Calculated properties

According to r2SCAN, an O atom (bonded to 1 In, 2 Ga and 1 Zn; 2.89 Å from the defect) at an O vacancy (charge 0; the missing O was bonded to 1 Ga and 2 Zn; nearest metals Zn at 1.6 Å, Ga at 1.6 Å, Zn at 2.2 Å, Zn at 2.6 Å and Ga at 3.3 Å) in amorphous indium gallium zinc oxide with an atomic ratio of In:Ga:Zn = 1:3:6 (remark: not checked against measurements; a learned potential made the glass; with the core hole its sign may differ) has a ΔEB(O 1s, initial state) with respect to the pristine-film O average of 0.19 eV and an initial-state O 1s core-level binding energy shift relative to the same atom in the defect-free structure of -0.11 eV.
According to r2SCAN+rVV10, the reaction MoF6 → MoF5* + F* on Cu2O(100) surface bearing 5.6 bridging OH groups per nm², representing the native oxide of copper (1.43 nm² surface unit cell) (remark: this method missed its lab check on barriers; a spin crossing wasn't calculated; a structure isn't fully relaxed; an electron probably moves on adsorption; the adsorbed molecule is an ion) has an activation barrier relative to the adsorbed state of 0.96 eV.
At the r2SCAN+rVV10 level, fluorosilicate glass (SiOF) with 7% F (modelled as Si36F8O68) (over 5 cells of 112 atoms) (remark: the glass is a bond-switching model) shows a density of 2.19 g/cm³.
According to LAK on r2SCAN geometries, an O atom (bonded to 2 In, 1 Ga and 1 Zn; 3.91 Å from the defect) at an O vacancy holding one H (charge -1; as H on metal; the missing O was bonded to 2 Ga and 2 Zn; nearest metals Ga at 1.8 Å, Zn at 2.5 Å, Ga at 2.9 Å, In at 3.3 Å and Zn at 3.5 Å) in low-density a-InGaZnO4 (ρ = 5.24 g/cm³) (remark: such values missed their lab check; a learned potential made the glass; it may ionize in a larger cell; metals trap two of the electrons, and in HSE06 such forms are almost never as stable as charge +1; includes a lasting rearrangement of the glass) has an oxygen-17 quadrupolar coupling C_Q of 2.93 MHz.
At the r2SCAN+rVV10 level, (cyclopentadienyl)tris(dimethylamido)hafnium adsorbed on a full inhibitor layer of butyl(dimethylamino)dimethylsilane (bound by SiMe2(nBu)(NMe2) → SiC8H20N* + ½ H2; 2.0 per nm²) on bare W(110) (1.48 nm² cell) (remark: not checked against measurements) shows an energy of molecular adsorption, with negative values meaning bound of -0.99 eV.
According to transition-state theory on r2SCAN+rVV10, tetrakis(ethylmethylamido)hafnium adsorbed on a full inhibitor layer of (dimethylamino)trimethylsilane (bound by SiMe3(NMe2) + H* → SiC3H9* + C2H7N; 2.5 per nm²), less one molecule per cell, on amorphous HfO2 with 6.7 OH per nm² (1.19 nm² cell) (remark: not checked against measurements; crowded by its periodic images; one patch of a glass that a learned potential made; with estimated vibrations) has an activation energy for molecular desorption from the Arrhenius equation at 250 °C of 1.10 eV, a log10 of the prefactor of molecular desorption in s⁻¹ at 250 °C of 20.4, a log10 k_des (k_des in s⁻¹) for desorption of the intact molecule at 150 °C of 7.4, a log10 k_des (k_des in s⁻¹) for desorption of the intact molecule at 250 °C of 9.9 and a log10 k_des (k_des in s⁻¹) for desorption of the intact molecule at 350 °C of 11.6.
According to ωB97M-V//ωB97X-D3(BJ), the gas-phase dissociation GaMe2I⁻ → GaMeI + CH3⁻ (remark: not checked against measurements) has a ΔE of dissociation at 0 K of 3.73 eV.
At the ωB97M-V/SMD//B3LYP-D4 level, the aqueous cleavage of the Si-F bond of SiF3-F by HO2⁻ (keeping its O-O bond) (extra explicit waters: 3, etchant: 1 M, mechanism: associative) (remark: this method missed its lab check) shows a Gibbs free energy of association of the separated reactants into the reactant complex at 25 °C of 18.9 kJ/mol, a Gibbs free energy at 25 °C of adduct intermediate Int1 referenced to the infinitely separated reactants of -83.6 kJ/mol, a Gibbs free energy of TS2 (Si–O bond formation) relative to the separated reactants at 25 °C of -67.9 kJ/mol, a G(INT2, adduct) − G(separated reactants) at 25 °C of -85.2 kJ/mol, a Gibbs free energy of TS3 (3 H transfers) relative to the separated reactants at 25 °C of -56.9 kJ/mol and a ΔG(INT3, adduct) vs. separated reactants at 25 °C of -83.7 kJ/mol.
According to r2SCAN+rVV10, wurtzite Al0.75Sc0.25N with La on 2.08% of the cation sites (stress-free, one quasi-random Al35Sc12LaN48 cell) (remark: not checked against measurements) has a cell parameter a of 3.234 angstrom and a lattice parameter c of 5.033 angstrom.
According to optB88-vdW on rev-vdW-DF2 geometries, an ordered monolayer of the thiol C8H18S (R-SH → RS* + ½ H2, R = octyl) on bare Co(0001) (5.44 molecules per nm², 2 per cell) (remark: not checked against measurements) has an average reaction energy per adsorbate (uncoated surface and gas as reference, negative = favourable) of -2.55 eV.
According to r2SCAN+rVV10, the reaction O-H* + Ru(EtCp)2 → O-Ru(EtCp)* + EtCpH (Ru(EtCp)2 = bis(ethylcyclopentadienyl)ruthenium) at a full inhibitor layer of benzotriazole (bound by benzotriazole + OH* → C6H4N3* + H2O; 2.1 per nm²), less one molecule per cell, on a-SiO2 (4.1 OH/nm²) (1.45 nm² surface unit cell) (remark: one patch of a glass that a learned potential made; the reference layer relaxed to a lower form; the slab has a lower form) has a dTS(H–C), reacting atoms of 1.36 angstrom, a dTS(Ru–O), reacting atoms of 3.82 angstrom, a reacting O-H distance at the transition state, shortest of 3 of 1.01 angstrom, a maximum reacting O-H separation at the transition state among 3 of 1.50 angstrom, a reacting Ru-C distance at the transition state, shortest of 5 of 2.17 angstrom and a maximum reacting Ru-C separation at the transition state among 5 of 2.21 angstrom.
At the PBEsol level, wurtzite AlN alloyed with Mg at 4.17% of the metal sites and O at 4.17% of the non-metal sites (zero stress, single Al46Mg2N46O2 SQS, lowest-energy unconstrained switching path found, 48 f.u. reversed) (remark: not checked against measurements) shows a ΔEsw (switching barrier) of 83.8 meV per formula unit.